Simulation summary

- RbLuSe2 (R-3m), neutral Se vacancy, 28 atoms per supercell: HSE06@PBE theoretical widest gap near the Fermi level 1.909 eV, theoretical gap between filled and empty levels 0.928 eV
- cubic antiperovskite Ca3NBi: rSCAN theoretical band gap 0.67 eV
- TaW (Cmmm), (010) surface plane, 13.7 Å slab: DFT (PBEsol) mean distance to the nearest neighbour 2.736 Å, distance between the film's outermost nuclei 11.46 Å, shortest distance between two atoms 2.676 Å
- GaInSb2 (P3m1), Si substitutional on Sb (next to 3 Ga and 1 In), 12.5% Si-doped: DFT (PBE) lattice constant a 4.436 Å, lattice constant c 7.457 Å, mean distance from the doped site to its 4 nearest neighbours 2.532 Å, change in volume per atom -3.745 %